Task: estimate the DFT-r2SCAN result for a Ga atom (bonded to 5 O; 3.84 Å from the defect) at an O vacancy holding one H (charge +1; as H on metal; the missing O was bonded to 2 Ga and 1 Zn; nearest metals Ga at 1.6 Å, Zn at 2.3 Å, Ga at 2.8 Å, Ga at 2.8 Å and Ga at 3.2 Å) in gallium zinc oxide (amorphous, 5 Ga per 1 Zn) (remark: not checked against measurements; a learned potential made the glass; without the cell's charged background, about 0.2 eV higher per unit of positive charge; with the core hole its sign may differ).
Answer: initial-state contribution to the Ga 1s binding energy shift from the average over Ga atoms in the defect-free film -0.07 eV and Ga 1s binding energy shift in the initial-state approximation, relative to the same atom without the defect -0.08 eV

Q: What does DFT-r2SCAN give for a Ga atom (with a share of the trapped electrons; neighbours O at 1.87, 1.92 and 1.93 Å; nearest metal Ga at 2.52 Å; 1.55 Å from the defect) at an O vacancy (charge 0; the missing O was bonded to 2 Ga and 1 Zn; nearest metals Ga at 1.5 Å, Ga at 1.6 Å, Zn at 2.4 Å, Zn at 3.1 Å and Ga at 3.2 Å) in gallium zinc oxide (amorphous, 2 Ga per 1 Zn) (remark: not checked against measurements; a learned potential made the glass; with the core hole its sign may differ)?
A: The initial-state contribution to the Ga 1s binding energy shift from the average over Ga atoms in the defect-free film is -0.02 eV and the Ga 1s binding energy shift in the initial-state approximation, relative to the same atom without the defect is 0.08 eV.

Task: estimate the DFT-r2SCAN result for a Ga atom (bonded to 4 O; 3.66 Å from the defect) at an O vacancy holding one H (charge +1; as H on metal; the missing O was bonded to 1 In and 2 Ga; nearest metals Ga at 1.8 Å, In at 2.3 Å, Ga at 3.0 Å, Ga at 3.6 Å and Ga at 3.7 Å) in indium gallium oxide (amorphous, 1 In per 5 Ga) (remark: not checked against measurements; a learned potential made the glass; includes a lasting rearrangement of the glass; without the cell's charged background, about 0.2 eV higher per unit of positive charge; with the core hole its sign may differ).
Answer: initial-state contribution to the Ga 1s binding energy shift from the average over Ga atoms in the defect-free film -0.16 eV and Ga 1s binding energy shift in the initial-state approximation, relative to the same atom without the defect 0.04 eV